[HSE06-D3(BJ)//r2SCAN+rVV10] methylated amorphous SiO2 as a model for SiOCH, with 2.8 Si–CH3 nm⁻² and 1.4 OH nm⁻², reaction O-H* + Ru(tmm)(CO)3 → O-Ru(CO)3(tmm·H)* (Ru(tmm)(CO)3 = tricarbonyl(trimethylenemethane)ruthenium) at a full inhibitor layer of butanoic acid (bound by nPrCOOH + OH* → C4H7O2* + H2O; 0.7 per nm²), surface cell area 1.45 nm² (remark: not checked against measurements; one patch of a glass that a learned potential made; the slab may have a lower form): transition-state energy (relative to the separated reactants) = 2.13 eV, activation barrier (from the adsorbed state) = 2.77 eV, shift of the transition-state energy by the inhibitor (inhibited less uninhibited surface, each at its best site) = 1.70 eV, reaction energy (from the separated reactants to the adsorbed products) = 1.17 eV